DFT results

Within r²SCAN, one added water molecule (whole or as two hydroxyls) in amorphous In-Ga oxide (In:Ga = 2:1) (at a site beside a void where it rests at charge 0 as two hydroxyls, with O bonded to In at 2.12 Å, In at 2.27 Å, In at 2.50 Å, and O bonded to Ga at 1.99 Å, In at 2.12 Å) (remark: a learned potential made the glass; not checked against measurements, and a related check on crystals missed; one site in one model) is found to have an E(2 OH) − E(intact molecule) of -0.46 eV. Within r²SCAN, an O atom (bonded to 3 Ga; 2.86 Å from the defect) at an O vacancy holding one H (charge +1; as H on metal; the missing O was bonded to 3 Ga; nearest metals Ga at 1.8 Å, Ga at 1.8 Å, Ga at 2.2 Å, Ga at 3.5 Å and Ga at 3.9 Å) in amorphous In-Ga-O with In:Ga = 1:5 (remark: not checked against measurements; a learned potential made the glass; without the cell's charged background, about 0.2 eV higher per unit of positive charge; with the core hole its sign may differ) is found to have an initial-state oxygen 1s core-electron binding energy minus its mean value in the film without defects of -0.14 eV and an initial-state ΔBE(O 1s) vs. the same atom without the defect of 0.17 eV. Within r2SCAN+rVV10, a C atom (in C2H6B; bonded to 3 H and B) of reacted BMe3 (split into C2H6B (on Ir) and CH3 (on Ir)) on pristine Ir(111) (coverage 0.98 per nm²) (remark: other products may be lower) is found to have a shortest C–H bond length of 1.09 angstrom, a max. C-H bond distance of 1.10 angstrom, a d_C-B of 1.60 angstrom and a vertical distance above the highest heavy atom of the adsorbate-free surface of 3.0 angstrom. Within r2SCAN+rVV10, atomic Cl adsorbed on α-cristobalite SiO2(101) with 2.4 OSiMe3 and 2.4 OH per nm² (coverage 0.61 per nm²) (remark: one of several forms of this termination; at best metastable, as a reacted form is lower in r2SCAN+rVV10) is found to have a minimum Cl-H distance between adsorbate Cl and surface H of 1.78 angstrom and an O-H(surf)···Cl hydrogen bond length (shortest, H···Cl) of 2.27 angstrom.